Calculated properties

Crystal & Space group & System & measured & Method & Remark & Calculated VBM–CBM gap [eV] \\
\hline
tetragonal SrHfO$_{3}$ & I4/mcm & biaxially strained by +4.5% in the (100) plane, cell otherwise fixed & unstrained SrHfO3 (cubic perovskite, Pm-3m): band gap 6.1 eV & GGA-PBEsol & - & 3.64 \\
B2PAs & I-42d & -3% uniaxial strain along [110] & - & HSE06 & - & 1.61 \\
Mg$_{2}$HgZn$_{2}$Te$_{5}$ & R3m & applied [0001]–[11$\bar{2}$0] shear of +4.5% & - & DD-r²SCANH & - & 1.73 \\
TiAgAl$_{2}$ & Fm$\bar{3}$m & - & - & GGA-PBEsol & - & 0.00 \\
ScSbO$_{4}$ & Cmmm & (010) in-plane biaxial strain of -3% & - & HSE06 & - & 4.07 \\
Sr$_{2}$Au & P$\bar{3}$m1 & - & - & HSE06 & - & 0.00 \\
Ge7Si & Cm & +2.25% shear strain between [100] and [010] & - & HISS+SOC & - & 1.01 \\
Li3Sb & Fm-3m & +3% biaxial strain in the (001) plane, other dimensions held & unstrained Li3Sb (β, Fm-3m): band gap 1.25 eV & LDA+SOC & - & 0.39 \\
MgZr$_{3}$P & Pm$\bar{3}$m & - & - & GGA-PBEsol & - & 0.00 \\
GaCl & C2/m & - & - & HSE06+D3 & - & 1.33 \\
AgCuAl2 & Pmmm & - & - & HSEsol & - & 0.00 \\
VTe2 & P63mc & - & - & HSE12 & - & 0.00 \\
SnGe$_{5}$S$_{2}$Te$_{4}$ & Cm & uniaxially strained by +1% along [100] & - & HSE06 & - & 0.65 \\
SrCaMgAsBi & Cmc2$_{1}$ & - & - & HSE06 & - & 1.33 \\
TaNb$_{5}$S$_{6}$ & P$\bar{3}$1m & - & - & LDA & - & 0.00 \\
K$_{2}$ZrCl$_{2}$I$_{4}$ & C2/m & - & - & HSE06 & - & 2.73 \\
Ti$_{4}$AuZnC$_{2}$ & P$\bar{6}$m2 & - & - & r²SCAN & - & 0.00 \\
SrGeP$_{2}$ & I$\bar{4}$2d & - & - & r²SCAN & - & 0.97 \\
PtAlGe & F$\bar{4}$3m & - & - & HSE06 & - & 0.00 \\
CsRbPb$_{2}$STe$_{2}$ & Cm & applied [001]–[010] shear of +5.4% & - & rMS-RPBEl & - & 1.04 \\
TaNbV$_{3}$ & Cm & 6 GPa & - & HSE06 & - & 0.00 \\
ilmenite-type ZnSiO$_{3}$ & R$\bar{3}$ & 10 GPa & - & r²SCAN & - & 5.19 \\
HgGaI & P3m1 & - & - & rev-vdW-DF2 & - & 0.29 \\
CaCu$_{2}$Sn$_{2}$ & C2/m & uniaxial strain ∥ [001]: -1.5%, transverse dimensions constant & - & BLYP & - & 0.00 \\
FrCsBaSrF6 & F-43m & - & - & HSE06 & - & 7.58 \\
MgSn$_{2}$HgS$_{4}$ & P2/m & constrained to the MgSn$_{2}$HgSe$_{4}$ lattice & - & HSE06 & - & 0.00 \\
VTa & P4/nmm & - & - & HSE06 & - & 0.00 \\
SnGeSi & P3m1 & (0001) in-plane biaxial strain of +1% & - & TASK & doubtful: the gap is so narrow that the bands may be crossed or inverted & 0.12 \\
Sc3Al3PNO6 & Cm & - & - & GW (G0W0@HSE06) & - & 3.74 \\
MgMnC$_{2}$O$_{6}$ & R$\bar{3}$ & biaxially strained by -1.5% in the (10$\bar{1}$0) plane, cell otherwise fixed & - & SOGGA11 & - & 2.45 \\
ordered NbMo$_{0.5}$W$_{0.5}$ & Ama2 & - & - & HSE06 & - & 0.00 \\
CaMg$_{2}$Bi$_{2}$ & P$\bar{3}$m1 & 2 GPa & - & DSH & - & 1.10 \\